Calculated properties

Within PBE, O6 Si2 Ti1(0 0 1) surface (#15) (10.1 Å thick film) is found to have a surface formation energy of 1.8 J/m^2.
Within PBE, Ag1 Ir1 La2 Sb2(112̄0) surface (#160) (9.5 Å thick film) is found to have a surface formation energy of 0.7 J/m^2.
Cd1 Hg1 S4 Zn2(0 1 0) surface (#8) (7.9 Å thick film) was studied in r2SCAN (remark: doubtful: it includes the strain energy of another functional's geometry), where its surface formation energy equals 0.3 J/m^2.
Within EAM (force field), the (11-20) surface of NiAl6 (R-3m) (5.6 Å film) is found to have a surface formation energy of 1.2 J/m^2.
The (11-20) surface of HfZrTiN3 (P3m1) (4.7 Å film) was studied in r2SCAN, where its surface formation energy equals 3.0 J/m^2.
FeB-type TiSi(0 1 0) surface (#62) (5.5 Å thick film) was studied in PBE, where its surface formation energy equals 1.9 J/m^2.
Within PBEsol, Rh1 Ru2(0 0 1) surface (#63) (4.3 Å thick film) is found to have a surface formation energy of 2.8 J/m^2.
Within LDA, the (100) surface of cubic GeTe (Fm-3m) (12.0 Å film) (remark: doubtful: it includes the strain energy of another functional's geometry) is found to have a surface formation energy of 0.3 J/m^2.
orthorhombic MgGeN₂(0 1 0) surface (9.9 Å thick film) was studied in PBEsol, where its surface formation energy equals 1.8 J/m^2.
Within PBE, Ge2 Ni1 Pd1(1 0 0) surface (#31) (3.5 Å thick film) (remark: doubtful: it includes the strain energy of another functional's geometry) is found to have a surface formation energy of 1.0 J/m^2.
Ga1 Ni1 Ru1 Ti1(1 1 0) surface (#99) (4.3 Å thick film) was studied in PW91 (remark: doubtful: it includes the strain energy of another functional's geometry), where its surface formation energy equals 1.6 J/m^2.
Within PBEsol, In1 O3 Sc1(0001) surface (#148) (9.6 Å thick film) is found to have a surface formation energy of 1.2 J/m^2.